monoclinic V2Se3 (vanadium selenide) in Cm, (010) facet, film thickness 10.3 Å by GGA-PBEsol -> density of states within about 0.2 eV of the Fermi level 0.520 states/eV per atom, spin polarisation near the Fermi level 34.36 %, largest spin moment on one atom 1.218 μB
tetragonal intermetallic Ta3W4 in I4/mmm, (101) facet, film thickness 9.5 Å by HSE12 -> density of states within about 0.2 eV of the Fermi level 0.594 states/eV per atom
Ir4RhAl5 in P4/mmm by DFT-LDA -> density of states within about 0.2 eV of the Fermi level 0.252 states/eV per atom
hexagonal ordered ScTe0.5Se0.5 in P-6m2 by HISS -> density of states within about 0.2 eV of the Fermi level 0.395 states/eV per atom, mean Fermi velocity 4.175 10⁵ m/s
orthorhombic intermetallic AuAg5Zn6 in Cmmm, (010) facet, film thickness 19.7 Å by DFT-LDA -> density of states within about 0.2 eV of the Fermi level 0.263 states/eV per atom
rhombohedral Mn3Co3Si2 (manganese cobalt silicide) in R3m, (11-20) facet, film thickness 5.9 Å by GGA-PBEsol (remark: doubtful: the cells may be in different spin or electronic states, so their differences needn't come from the stated change) -> density of states within about 0.2 eV of the Fermi level 0.762 states/eV per atom, spin polarisation near the Fermi level 25.65 %, largest spin moment on one atom 3.176 μB
orthorhombic intermetallic Sc2Pt5Zn in Pbam, (100) facet, film thickness 8.3 Å by r2SCAN meta-GGA -> density of states within about 0.2 eV of the Fermi level 0.351 states/eV per atom
Mg3TiRh4 in R-3m by DFT-LDA -> density of states within about 0.2 eV of the Fermi level 0.415 states/eV per atom
tetragonal intermetallic Nb5Mo3 in P4/mmm, (110) facet, film thickness 6.8 Å by r2SCAN+D3(BJ)-ATM (remark: doubtful) -> density of states within about 0.2 eV of the Fermi level 0.959 states/eV per atom
intermetallic Ca2Ir2In, (100) film, thickness: approx. 10 Å, indexing: ordered cell by WC -> density of states within about 0.2 eV of the Fermi level 0.511 states/eV per atom
tetragonal intermetallic Ti2WCu in P4/mmm, (110) facet, film thickness 8.9 Å by r2SCAN meta-GGA -> density of states within about 0.2 eV of the Fermi level 0.964 states/eV per atom
Ti4Fe2As3, (010) film, about 11 Å thick ({10-10} on the underlying hexagonal axes), with Zr for the outermost Ti by r2SCAN meta-GGA -> density of states within about 0.2 eV of the Fermi level 0.577 states/eV per atom, spin polarisation near the Fermi level -35.03 %, largest spin moment on one atom 2.700 μB
monoclinic intermetallic Pt2Pd2Sn in C2/m, (110) facet, film thickness 10.2 Å by HSE06 hybrid DFT -> density of states within about 0.2 eV of the Fermi level 0.434 states/eV per atom
TiIrO4 (titanium iridium oxide), (110) film, thickness ≈ 9 Å, indexed as {100} in the underlying tetragonal cell by rev-vdW-DF2 -> density of states within about 0.2 eV of the Fermi level 0.510 states/eV per atom
hexagonal intermetallic MgLaCu2 in P63/mmc by r2SCAN+SOC -> density of states within about 0.2 eV of the Fermi level 0.714 states/eV per atom
tetragonal ordered Mg0.5Zn0.5Zr2 in P4/mmm by r2SCAN meta-GGA (remark: doubtful: it relaxed to a cell whose proportions differ from the given one's by over 8%) -> density of states within about 0.2 eV of the Fermi level 0.898 states/eV per atom, shear modulus (Hill average) 36.89 GPa, Young's modulus (Hill average) 95.88 GPa, elastic constant C11 128.1 GPa, elastic constant C12 40.64 GPa, elastic constant C13 71.12 GPa
Ba3Al2Ge2 in Immm, (100) surface, 6.5 Å film by r2SCAN meta-GGA -> density of states within about 0.2 eV of the Fermi level 0.628 states/eV per atom
Ta10W in C2/m, (100) surface, 17.5 Å film by DFT-LDA -> density of states within about 0.2 eV of the Fermi level 1.157 states/eV per atom
orthorhombic intermetallic La2IrPd in Amm2, (010) facet, film thickness 3.9 Å by mBEEF -> density of states within about 0.2 eV of the Fermi level 0.801 states/eV per atom
intermetallic NbNi2Sn, (110) film, around 11 Å in thickness by HSE06 hybrid DFT -> density of states within about 0.2 eV of the Fermi level 0.363 states/eV per atom
hexagonal SrPt3Si2 (strontium platinum silicide) in P63/mmc, (10-10) facet, film thickness 10.9 Å by r2SCAN meta-GGA -> density of states within about 0.2 eV of the Fermi level 0.488 states/eV per atom
rhombohedral intermetallic Sc4Au2CuGa in R-3m, (11-20) facet, film thickness 11.7 Å by GGA-PBEsol -> density of states within about 0.2 eV of the Fermi level 0.851 states/eV per atom
cubic intermetallic MgRhNiIn in F-43m by r2SCAN-L -> density of states within about 0.2 eV of the Fermi level 0.560 states/eV per atom, mean Fermi velocity 4.466 10⁵ m/s
tetragonal intermetallic Ba5AgZn4 in P4/mmm by HSEsol -> density of states within about 0.2 eV of the Fermi level 0.757 states/eV per atom
Mg3Y3CuZn2 in P-62m, (10-10) surface, 6.4 Å film by GGA-PBEsol -> density of states within about 0.2 eV of the Fermi level 1.200 states/eV per atom
hexagonal intermetallic Mg5Cu in P-62m, (10-10) facet, film thickness 4.6 Å by HSE06 hybrid DFT (remark: doubtful) -> density of states within about 0.2 eV of the Fermi level 0.437 states/eV per atom
hexagonal CoMoAs2 (cobalt molybdenum arsenide) in P63/mmc, (10-10) facet, film thickness 5.9 Å by HSE06 hybrid DFT -> density of states within about 0.2 eV of the Fermi level 0.378 states/eV per atom
Hf2CSn in R3m, (11-20) surface, 4.9 Å film by HSEsol -> density of states within about 0.2 eV of the Fermi level 0.454 states/eV per atom
orthorhombic intermetallic Ni3Cu2Ga in Cmmm, (100) facet, film thickness 3.7 Å by DFT-LDA -> density of states within about 0.2 eV of the Fermi level 0.857 states/eV per atom
tetragonal TaNi7As2 (tantalum nickel arsenide) in I4/mmm by HSE06 hybrid DFT -> density of states within about 0.2 eV of the Fermi level 0.525 states/eV per atom
trigonal Li2UN2 (lithium uranium nitride) in P-3m1, (11-20) facet, film thickness 6.9 Å by PBEsol+SOC -> density of states within about 0.2 eV of the Fermi level 0.993 states/eV per atom, largest spin moment on one atom 1.471 μB, largest orbital moment on one atom, in size 1.269 μB
orthorhombic intermetallic La2CuSn6 in Amm2 by DFT-LDA (remark: doubtful) -> density of states within about 0.2 eV of the Fermi level 0.240 states/eV per atom